Calculated properties

r2SCAN gives Sr2InN (Cmcm) a modulus of elasticity in shear of 25 GPa and an E-modulus of 62 GPa.
HSE06 predicts that BaIrF6 (barium hexafluoroiridate(IV)) (R-3) has a formation enthalpy of -2.6 eV per atom.
r²SCAN+U+rVV10 gives black dioptase (copper metasilicate) a formation enthalpy of -2.1 eV per atom.
LDA predicts that the Ni3Ru2Al6(001) surface (Immm) (no spin) has an E_vac − EF of 4.9 eV.